DFT results

Crystal & Case & Theory & Remark & net growth per cycle (GPC) of Pt at 100 °C [atoms/nm²] & net growth per cycle (GPC) of Si at 100 °C [atoms/nm²] \\
\hline
thermal ALD of PtSi on Si-terminated PtSi(011) (axes b < a < c) from Pt(CH2CHCH2)2, then SiCl4, then H2 & doses: 10 Pa for 2 s then 100 Pa for 10 s then 100 Pa for 10 s, with 5 s purges & a mean-field microkinetic model on r2SCAN+rVV10//rev-vdW-DF2 (worse than guessing on published processes) & this model missed its lab check; growth from the precursor alone may be false; the model has no sink for the precursor's carbon, so any that stays limits growth; saturation is unsure, as dense layers rebuild the surface; no growth of PtSi, with solid C favoured; that may be false, as this functional puts deposition too far uphill & 0.00 & 0.00 \\